DFT results

With SCAN, we obtain for Ti2PtNiGe2 [R3m] a formation enthalpy of -0.99 eV atom⁻¹.